First-principles data

Crystal; Case; Functional; Remark; Vibrational frequency ν_min of Cl (lowest of 3 modes, fixed host) [1/cm]; Median of the three chlorine vibration frequencies in the frozen-host approximation [1/cm]; Frequency of the highest of three localized Cl vibrations with the host held fixed [1/cm]
excess chlorine atom in a-W4N; in one cell, at the highest saddle of the easiest endless path, with nearby atoms W 2.25, W 2.28, W 2.40, W 2.47 Å away; DFT (r2SCAN); "a learned potential made the glass; no mode is imaginary here, as the unstable one also moves the host"; 117; 298; 480
an extra Cl atom in amorphous TiN; in one cell, at the most stable site, with nearby atoms Ti 2.37, Ti 2.46, Ti 2.53, Ti 2.61, N 2.67, Ti 2.77 Å away; DFT (r2SCAN); "a most stable site has a host atom moved to another place, and a lower one may have been missed; a learned potential made the glass"; 242; 250; 328